Computed values

InAsSe3 [Cmc21]
functional: HSE
theoretical energy gap: 1.22 eV